DFT results

We ran mBJ on orthorhombic Pb2BiNbO6 in Pmm2 (at 6 GPa) and found that its CBM effective mass is 1.49 m0.

We ran DFT-r2SCAN on 4H-carborundum (+1% biaxial strain in the (11-20) plane) and found that its CBM effective mass is 0.34 m0. Experiment gives unstrained SiC (4H, P63mc) an electron mass of 0.36 m_e (300 K).

We ran DFT-PBE on monoclinic ScLuSi2O7 in C2 and found that its CBM effective mass is 2.14 m0.

We ran DFT-PBEsol on monoclinic KNaCr2Se4 in C2/m (spins ferromagnetic) (remark: doubtful) and found that its CBM effective mass is 0.39 m0.

We ran vdW-DF-C09 on rhombohedral Pb3AsPO8 in R3m (at 4 GPa) and found that its CBM effective mass is 0.56 m0.

When NaBaZrTaO6 in F-43m is calculated with DFT (LDA), the CBM effective mass is 0.44 m0.

When AsI3 in R-3 (at 0.5 GPa) is calculated with r2SCAN+D3(BJ), the CBM effective mass is 0.56 m0.

When orthorhombic Hf3SnO8 in Pmm2 is calculated with DFT-PBEsol, the CBM effective mass is 0.45 m0.

We ran r2SCAN+D3(BJ) on Li4TaBiNb2O12 in R3 (+1.5% uniaxial strain along [0001]) and found that its CBM effective mass is 2.42 m0.

We ran DFT-PBE on orthorhombic GeSc2SeTe3 in Imm2 (+3% biaxial strain in the (100) plane) and found that its CBM effective mass is 0.50 m0.

When monoclinic Ga4Al4P3As5 in Pm (-1.6% uniaxial strain along [010]) is calculated with DFT-r2SCAN, the CBM effective mass is 0.35 m0.

We ran PBE+D3(BJ) on orthorhombic Ga2AlB3N6 in Amm2 and found that its CBM effective mass is 0.75 m0.

We ran DFT-PBEsol on a 2D form of HfZrSeS3O2 (+2% biaxial strain in its plane) and found that its CBM effective mass is 0.80 m0.

When tetragonal CaMgNH in I4_1md is calculated with DFT-PBEsol, the CBM effective mass is 0.72 m0.

When tetragonal MgTiO3 (magnesium titanium trioxide) in I4/mcm is calculated with DFT-PBE (remark: doubtful), the CBM effective mass is 0.78 m0.

We ran DFT-PBEsol on orthorhombic ScBa2TaO6 in Amm2 (remark: doubtful) and found that its CBM effective mass is 0.51 m0.